First-principles data

When Ta at the vanadium position in Cr3V2 (No. 139) (1 in 10) is calculated with r2SCAN, the electronic density of states near the Fermi level (within about 0.4 eV) is 0.749 states/eV per atom.
When a neutral Ru vacancy in BiRu2O6 (No. 162) (27-atom cell) is calculated with r2SCAN, the electronic density of states near the Fermi level (within about 0.4 eV) is 0.605 states/eV per atom.
We ran PBEsol on a neutral interstitial O atom in Al4Ga4N7As (No. 8) (32-atom cell) and found that its electronic density of states near the Fermi level (within about 0.4 eV) is 0.008 states/eV per atom.
When Pd6PtCr (No. 123) is calculated with HSE06, the electronic density of states near the Fermi level (within about 0.4 eV) is 0.744 states/eV per atom, the spin polarisation in the vicinity of the Fermi level is 60.01 % and the highest spin magnetic moment among all atomic sites is 3.686 μB.
When a neutral Pd vacancy (4-fold site) in Ca2RhPd3Ge4 (P-4m2) (40-atom cell) is calculated with HISS, the electronic density of states near the Fermi level (within about 0.4 eV) is 0.306 states/eV per atom.
When Au at the Pt position in Pt2YCa (No. 225) (1 in 16) is calculated with MGGAC, the electronic density of states near the Fermi level (within about 0.4 eV) is 0.445 states/eV per atom.
When Zn at the Mg position in Co4Mg3Si4 (No. 217) (1 in 12) is calculated with PBEsol, the electronic density of states near the Fermi level (within about 0.4 eV) is 0.416 states/eV per atom.
When Bi at the Ni position in B2 MnNi (No. 221) (1 in 16) is calculated with r2SCAN, the electronic density of states near the Fermi level (within about 0.4 eV) is 0.519 states/eV per atom, the spin polarisation in the vicinity of the Fermi level is -38.65 %, the total magnetic moment per cell is 75.33 μB and the highest spin magnetic moment among all atomic sites is 3.898 μB.
When neutral La on the Fe site in FeRu3La2 (No. 166) (24-atom cell) is calculated with OFR2, the electronic density of states near the Fermi level (within about 0.4 eV) is 1.073 states/eV per atom, the spin polarisation in the vicinity of the Fermi level is -12.91 %, the total magnetic moment per cell is 7.887 μB and the highest spin magnetic moment among all atomic sites is 2.397 μB.
We ran rVV10 on Al at the Si position (site 4 of 5) in GeSi5C6 (No. 8) (6.67% Al) and found that its electronic density of states near the Fermi level (within about 0.4 eV) is 0.074 states/eV per atom.
We ran optB88-vdW on AlTi2C MAX phase (No. 194) and found that its electronic density of states near the Fermi level (within about 0.4 eV) is 0.409 states/eV per atom.
When neutral Co on the Ti site in CuCo2Ti (No. 123) (32-atom cell) is calculated with r2SCAN+rVV10 (remark: doubtful), the electronic density of states near the Fermi level (within about 0.4 eV) is 0.548 states/eV per atom, the spin polarisation in the vicinity of the Fermi level is -56.19 %, the total magnetic moment per cell is 12.37 μB and the highest spin magnetic moment among all atomic sites is 2.149 μB.
We ran LDA on Cu2HgGeSe2Te2 (C2) and found that its electronic density of states near the Fermi level (within about 0.4 eV) is 0.158 states/eV per atom.
We ran PBEsol on a neutral Zn vacancy in Zn2Co5V (No. 139) (32-atom cell) and found that its electronic density of states near the Fermi level (within about 0.4 eV) is 1.232 states/eV per atom, its spin polarisation in the vicinity of the Fermi level is -3.28 % and its highest spin magnetic moment among all atomic sites is 0.255 μB.
When neutral Ni on the Ir site in Ni5Ir (No. 189) (36-atom cell) is calculated with r2SCAN, the electronic density of states near the Fermi level (within about 0.4 eV) is 1.247 states/eV per atom, the spin polarisation in the vicinity of the Fermi level is -71.15 % and the highest spin magnetic moment among all atomic sites is 0.911 μB.
We ran HSE06 on Mn at the Rh position in Ni4RhHf (No. 216) (1 in 4) and found that its electronic density of states near the Fermi level (within about 0.4 eV) is 0.427 states/eV per atom, its spin polarisation in the vicinity of the Fermi level is -36.87 %, its total magnetic moment per cell is 11.89 μB and its highest spin magnetic moment among all atomic sites is 4.242 μB.